Al₃Co₂Zn (P4/mmm, No. 123) was studied in PBEsol+DMFT, where its largest lasting moment of a d shell in the paramagnet equals 0.255 μB, its largest instantaneous moment of a d shell equals 1.325 μB and its mass enhancement of the quasiparticles equals 1.505.
Within PBEsol+DMFT, the LaNb₂O₆(110) surface (C2/m, No. 12) (11.0 Å film) is found to have a largest lasting moment of a d shell in the paramagnet of 0.135 μB, a largest instantaneous moment of a d shell of 1.408 μB and a mass enhancement of the quasiparticles of 1.057.
Within PBEsol+DMFT, BFe₆GaIn (P6̄, No. 174) is found to have a largest lasting moment of a d shell in the paramagnet of 1.832 μB and a largest instantaneous moment of a d shell of 2.328 μB.
Ta(Fe)× in B₂FeTa₂ (P4/mbm, No. 127) (30-atom cell) was studied in PBEsol+DMFT, where its largest lasting moment of a d shell in the paramagnet equals 1.320 μB and its largest instantaneous moment of a d shell equals 2.034 μB.
Within PBEsol+DMFT, a (100) slab of BaCoMnP₂ (about 8 Å thick, with Ni for the outermost Mn) is found to have a largest lasting moment of a d shell in the paramagnet of 0.965 μB, a largest instantaneous moment of a d shell of 2.147 μB and a mass enhancement of the quasiparticles of 1.616.
Within PBEsol+DMFT, Cl(O) (site 1 of 2) in FeMg₂O₆Ta (R3, No. 146) (4.17% Cl) (remark: not the ground state) is found to have a largest lasting moment of a d shell in the paramagnet of 4.754 μB and a largest instantaneous moment of a d shell of 4.777 μB.
NbS2 (Cm) was studied in PBEsol+DMFT, where its largest lasting moment of a d shell in the paramagnet equals 0.259 μB, its largest instantaneous moment of a d shell equals 1.690 μB and its mass enhancement of the quasiparticles equals 1.186.
L12 NbRu₃ was studied in PBEsol+DMFT, where its largest lasting moment of a d shell in the paramagnet equals 0.162 μB and its largest instantaneous moment of a d shell equals 1.704 μB.